Formula	Space group	lab value	Functional	Room-temperature resistivity [μΩ cm]
MgPt2In	Cmcm	-	PBEsol	5.8
CaY$_2$Au$_3$	No. 123	-	r²SCAN	20.9
Sc2RuCo	Fm-3m	-	PBEsol	4.8
anti-CdI2-type Ta$_2$C	-	resistivity 49 μΩ cm (293 K)	r²SCAN	13.9